Computed values

Compound, Space group, System, Method, Remark, Specific surface energy [J/m2]
Sn2CaRb2Se4, C2/m, "(010) surface, 6.2 Å film", PET-OMat-S (machine-learned potential), doubtful: the cell's symmetry or starting geometry may have kept it from a lower structure, 0.31
SrCd2Ge2, I4/mmm, "(100) surface, 6.7 Å film", PET-OMAD-S (machine-learned potential), -, 0.75
Zr5Mo, P4/mmm, "(110) surface, 4.7 Å film", r²SCAN, -, 1.51
Al5ZnCo4, P4/mmm, "(110) surface, 8.0 Å film", PBEsol, -, 1.98